Q: What does binary-encounter-Bethe (BEB) theory on Hartree-Fock orbitals with an ωB97M-V threshold give for gaseous TeO2 (name: tellurium dioxide) (remark: not checked against measurements)?
A: The k$_{iz}$ (Maxwellian, T$_e$ = 2 eV) is 9.1e-17 m³/s and the k$_{iz}$ (Maxwellian, T$_e$ = 3 eV) is 9.2e-16 m³/s.

Task: estimate the r2SCAN ΔSCF on r2SCAN+rVV10 geometries result for a surface Hf atom (bonded to 6 O, and to N of the adsorbate; 1.9 Å below the adsorbate-free surface's top heavy atom) beside reacted Hf(NMe2)4 (split into C6H19HfN3 (with H from the slab, on Hf and O) and C2H7N (with H from the slab, with no bond to the surface)) on hydroxylated m-HfO$_2$($\bar{1}$11) with 2.3 terminal OH, 2.3 bridging OH and 2.3 H$_2$O per nm² (coverage 0.76 per nm²) (remark: its lab check passed, but had no case like this; its calibration, in a metal, may not carry over; other products may be lower; less sure for a transition metal in a compound).
Answer: Hf 4f7/2 core ionization energy (relative to the vacuum level of the surface with no adsorbate, calibrated using one experimental peak) 20.79 eV

Q: What does r2SCAN ΔSCF give for the nearest metal to an H on metal at an O vacancy holding one H (charge +1) in amorphous indium gallium oxide with an atomic In:Ga ratio of 2:1 (remark: not checked against measurements; a learned potential made the glass; without the cell's charged background, about 0.2 eV higher per unit of positive charge; some sites include a lasting rearrangement of the glass)?
A: The ΔE$_B$(In 3d) relative to the In average in the defect-free film (mean of 10 sites where the atom is In) is 0.19 eV, the In 3d BE shift vs. the defect-free film's In mean (lowest of 10 In sites) is -0.30 eV, the In 3d binding energy minus its mean over In atoms in the defect-free film, highest of 10 sites where the atom in question is In is 0.52 eV, the average In 3d binding energy of the 3 sites bonded to 4 O and 1 H minus the average for In in the defect-free film is 0.18 eV and the average In 3d binding energy of the 5 sites bonded to 5 O and 1 H minus the average for In in the defect-free film is 0.26 eV.

Q: What does r2SCAN+rVV10 with HSE06 band edges give for Ir on In's site in In3AlAs4 in P-43m (an ordered alloy) (remark: spin-orbit coupling matters here, and is left out; less sure for a partly filled d or f shell; a charge may not be stable)?
A: The trap level E$_t$ − E$_v$ (2+/1+) is 0.23 eV, the trap depth E$_c$ − E$_t$ (2+/1+) is 0.80 eV, the trap level E$_t$ − E$_v$ (0/1−) is 1.00 eV and the trap depth E$_c$ − E$_t$ (0/1−) is 0.04 eV.

Task: estimate the HSE06 on r2SCAN geometries result for α-Ga$_2$O$_3$ (R-3c) doped with Sb on 3.12% of the Ga sites (1.3×10²¹ cm⁻³) (periodic array of neutral dopants, at the undoped r2SCAN lattice, no spin-orbit coupling) (remark: not checked against measurements; the conduction band edge is ill-defined).
Answer: conduction band edge shift ΔE$_c$ on doping (lowest split level) -1.951 eV, spectral weight of the lowest sublevel of the split CBM 24 %, shift of the second-lowest split CBM level upon doping 0.363 eV and spectral weight of the first excited sublevel of the split conduction band minimum (CBM) 75 %

Q: What does PBEsol give for the band of the Ir-H stretch of IrH bonded to 9 Ir (2 modes per cell) at the reacting site after the step H2 → H* + H* (H2 dissociates at a bond to H) on bare iridium (111) substrate (1.0 nm² cell) (remark: not checked against measurements; the product may have lower forms)?
A: The absolute IR intensity A per cell (E-field perpendicular to the surface) is 0.0 km/mol.

Task: estimate the harmonic transition-state theory on rev-vdW-DF2 result for the reaction Ru(Me-amd)2(CO)2* → Ru(Me-amd)(CO)2* + Me-amd* on Al-terminated RuAl(100) precovered with 1.9 Me-amd per nm² (1.61 nm² cell, Me-amd: N,N'-dimethylacetamidinate) (remark: this method missed its lab check on clean surfaces' barriers; DFT didn't follow the whole path; may be too fast, as any rise to the separated fragments isn't counted).
Answer: log10 of the forward rate constant in s⁻¹ at 200 °C 5.9, log10 of the forward rate constant in s⁻¹ at 300 °C 7.1 and log10 of the forward rate constant in s⁻¹ at 400 °C 7.9

Task: estimate the r2SCAN+rVV10 result for a gain peak (mostly the wag of NH2 bonded to N and Rh) in the infrared difference spectrum (after less before, reacting groups only, field normal to the surface, 20 cm-1 line width) of the step N2H4 → NHNH2* + H* (N2H4 dissociates at a bond to H) on bare rhodium (111) substrate (1.0 nm² cell) (remark: such values missed their lab check in r2SCAN+rVV10; the product may have lower forms).
Answer: harm. freq. 1048 cm^-1